At the HSE06 level, Au on Ga's site in zinc-blende GaP [F-43m] (charge -1, spin 1/2, about Cs symmetry, nucleus: P with 3 Ga at 2.31 to 2.35 Å and 1 Au at 2.40 Å, 3.85 Å from the atom with the most spin, mean of 2 alike) (remark: the isotropic part lacks core polarization) shows an isotropic ³¹P hyperfine coupling a of 55.6 MHz and an axial ³¹P hyperfine coupling b (A∥ = a + 2b) of 30.0 MHz.